DFT results

the reaction C2H2* + O* → CHC* + OH* on Ru(0001)
functional: harmonic transition-state theory on rev-vdW-DF2
remark: this method missed its lab check on barriers
log10 of the forward rate constant in s⁻¹ (200 °C, per site at unit coverages): -4.7
log10 of the forward rate constant in s⁻¹ (300 °C, per site at unit coverages): -1.5
log10 of the forward rate constant in s⁻¹ (400 °C, per site at unit coverages): 0.8
log10 of the backward rate constant in s⁻¹ (300 °C, per site at unit coverages): 3.7